Computed values

r2SCAN meta-GGA run on hexagonal intermetallic TbPt₂Sn (No. 194) finished: electric field gradient Vzz at Pt = -9.43 ×10²¹ V/m², Pt-site field-gradient asymmetry parameter = 0.00
r2SCAN meta-GGA run on rhombohedral intermetallic Y₂MnIr₃ (No. 166) finished: electric field gradient Vzz at Ir = -22.0 ×10²¹ V/m², Ir-site field-gradient asymmetry parameter = 0.90, abs(CQ) for Ir = 435 MHz, highest-frequency Ir NQR line = 245 MHz
r2SCAN meta-GGA run on monoclinic cadmium beryllium selenide (CdBeSe₂) (No. 8) finished: Cd a-axis RMS displacement at 298 K = 0.126 angstrom, root mean square displacement (RMSD) of Cd along the crystallographic b axis at 298 K = 0.127 angstrom, Cd c-axis RMS displacement at 298 K = 0.113 angstrom, Be a-axis RMS displacement at 298 K = 0.104 angstrom, root mean square displacement (RMSD) of Be along the crystallographic b axis at 298 K = 0.112 angstrom, Be c-axis RMS displacement at 298 K = 0.107 angstrom
r²SCAN+rVV10 with HSE06 band edges run on cubic germanium telluride (100)/zirconium dichloride (0001) stack (remark: this method missed its lab check) finished: valence band offset (GeTe relative to ZrCl₂) = 0.25 eV, conduction band offset (GeTe relative to ZrCl₂) = -0.85 eV
r²SCAN+SOC run on orthorhombic intermetallic MnNi₃ (No. 59) finished: μ_orb of Mn (spins ∥ c) = 0.015 μ_B, μ_orb of Mn (spins ∥ a) = 0.014 μ_B
r2SCAN meta-GGA run on Si₄N₂O₅ glass, Cl_{N} defect, mean of the individual site values, EF at the valence band top, Δμ = 0 relative to the Cl₂ and N₂ molecules (remark: the same calculation in HSE06 failed its lab check in oxides; a learned potential made the glass; a lower structure may be missing) finished: formation energy in charge state +2 = 0.85 eV, formation energy in charge state +1 = 1.87 eV, formation energy in charge state 0 = 2.43 eV, formation energy in charge state -1 = 6.18 eV
r2SCAN meta-GGA run on monoclinic intermetallic WNi₂Ir₂ (No. 12), 193Ir Mössbauer effect finished: ΔEQ(Ir) = -1.32 mm/s, electric field gradient Vzz at Ir = -8.24 ×10²¹ V/m², Ir-site field-gradient asymmetry parameter = 0.48
r²SCAN+U run on orthorhombic francium europium bromide (FrEuBr₃) (No. 63) finished: Weiss temperature θW = -0.58 K
r2SCAN meta-GGA run on MoPd6Au (P4/mmm) finished: abs(CQ) for Au = 71.4 MHz, highest-frequency Au NQR line = 35.7 MHz
r²SCAN+rVV10 shifted to the HSE06 gap run on Cs6Cl5 (C2/m) finished: refractive index n (λ → ∞) = 1.88, high-frequency dielectric constant = 3.54, index of refraction at 589 nm = 1.18, long-wavelength Δn = 0.035, 589 nm birefringence = 0.148, photon energy hν at the 1 per micron onset of direct absorption = 0.90 eV
HSE06 hybrid DFT run on amorphous Zr2Al2O7, interstitial Co, mean over sites (remark: this method missed its lab check; a learned potential made the glass; only 3 of 6 sites gave a value) finished: vertical transition level (+4 → +3) relative to the valence band maximum = 1.28 eV, vertical transition level (+4 → +3), depth below the conduction band minimum = 4.05 eV
r2SCAN meta-GGA run on monoclinic intermetallic Ba₈IrAu₂Zn (No. 10), 197Au Mössbauer effect finished: ΔEQ(Au) = 0.41 mm/s, electric field gradient Vzz at Au = 3.83 ×10²¹ V/m², Au-site field-gradient asymmetry parameter = 0.22
r²SCAN+rVV10 run on tetragonal lanthanum gold antimonide (La₂AuSb₄) (No. 115) finished: abs(CQ) for Au = 83.1 MHz, highest-frequency Au NQR line = 41.6 MHz
G0W0 from HSE06 run on orthorhombic Pb₄V₂O₄(Se₂O₅)(SeO₃)₄ (No. 43), r2SCAN-optimized structure finished: computed direct gap Eg^dir = 4.47 eV
r2SCAN meta-GGA run on tetragonal iron nickel gold nitride (FeNi₂AuN) (No. 123) finished: C66 = 73.8 GPa
r²SCAN+SOC run on Fe5NiPt6 (Cmmm) finished: magnetocrystalline anisotropy energy per unit volume = 3.79 MJ/m³, magnetic anisotropy energy (MAE) = 0.65 meV per magnetic atom, anisotropy field = 6.9 T, κ (magnetic hardness) = 1.58, BH_max limit = 379 kJ/m³
HSE06 hybrid DFT run on CdGe0.875Si0.125P2 (I-42d), random alloy finished: computed Eg bowing factor = 0.26 eV
r²SCAN+SOC run on trigonal strontium tantalum oxide (Sr₅Ta₄O₁₅) (No. 165), electrons as charge carriers finished: 600 K Seebeck coefficient when doped to 1e+18 carriers per cubic centimeter = -649 μV K⁻¹, 600 K Seebeck coefficient when doped to 1e+19 carriers per cubic centimeter = -452 μV K⁻¹, 600 K Seebeck coefficient when doped to 1e+20 carriers per cubic centimeter = -262 μV K⁻¹, 600 K Seebeck coefficient when doped to 1e+21 carriers per cubic centimeter = -133 μV K⁻¹
r2SCAN meta-GGA run on Ca2RhIr3Ge4 (P-4m2) finished: electric field gradient Vzz at Rh = 3.40 ×10²¹ V/m²
r2SCAN meta-GGA run on tetragonal intermetallic Mg₂AuBi (No. 123) finished: electric field gradient Vzz at Au = 11.3 ×10²¹ V/m², Au-site field-gradient asymmetry parameter = 0.00
r2SCAN meta-GGA run on hexagonal scandium platinum aluminum germanide (Sc₃PtAl₃Ge₂) (No. 189) finished: electric field gradient Vzz at Pt = -3.24 ×10²¹ V/m², Pt-site field-gradient asymmetry parameter = 0.00
DD-RSH-CAM run on rhombohedral thallium dysprosium selenide (TlDySe₂) (No. 166), Seᵢ defect (remark: further charges may be stable; 4f levels left out) finished: (-2/0) defect level above the top of the valence band = 0.85 eV, (-2/0) defect level below the bottom of the conduction band = 0.99 eV
HSE06 hybrid DFT run on cubic Ge(SeO₃)₂ (No. 205), Oᵢ defect finished: (+1/+2) defect level above the top of the valence band = 0.56 eV, (+1/+2) defect level below the bottom of the conduction band = 4.53 eV
r²SCAN+rVV10 run on film of aluminum(100) on tantalum nitride (112̄0) (P6̄2m) finished: work function of Al minus that of TaN = -0.73 eV
r²SCAN+rVV10 and r²SCAN run on rhombohedral platinum(IV) sulfide (PtS₂) (No. 166) finished: hole polaron effective mass = 1.3 m_0
r2SCAN meta-GGA run on gallium nitride (0001) with a Ni₂In overlayer finished: interfacial energy = 1.35 J/m^2
r²SCAN with HSE06 band edges run on orthorhombic BaSi₆ON₈ (No. 44), N_{O} defect, at the chemical potential limit most favorable to the defect finished: formation energy ΔEf with the Fermi level at the center of the bandgap = 0.51 eV
r²SCAN+SOC run on tetragonal ZrOTe (No. 129) (remark: The undoped crystal's own electrons and holes change the coefficient by 10 μV/K or more up to 10¹⁸ per cm³ at 600 K and up to 10¹⁹ at 900 K, and the second set's often at heavier doping and lower temperature too. Those values hang on the gap, and on giving electrons and holes the same relaxation time. r2SCAN usually makes a gap too narrow. HSE06 gives these bands a gap of 1.04 eV) finished: intrinsic σ/τ at 300 K = 1.8e-05 ×10¹⁸ per Ω m s
r²SCAN+SOC run on rhombohedral aluminum chromium oxide (AlCrO₃) (No. 148) finished: magnetocrystalline anisotropy energy per unit volume = 0.079 MJ/m³, magnetic anisotropy energy (MAE) = 0.023 meV per magnetic atom
r²SCAN+U run on β-VO(SO4) (Pnma), at 300 K finished: median group velocity vg of the heat carriers in the direction of maximum thermal conductivity = 2.7 km s⁻¹, τ_median of heat carriers along the axis of largest κ = 3.0 ps
r²SCAN shifted to the HSE06 gap run on monoclinic potassium barium protactinium oxide (K₄Ba₃PaO₈) (No. 12) finished: direct absorption coefficient at 589 nm = 27 per μm
r²SCAN+rVV10 with HSE06 band edges run on BiInTe2 (R3m), interstitial Bi, in the growth that favours it most (remark: further charges may be stable; The perfect crystal gains by a distortion that a defect or a carrier set off in another calculation, so it is probably unstable at 0 K, and these numbers are for the undistorted form) finished: formation energy ΔEf with the Fermi level at the center of the bandgap = 0.61 eV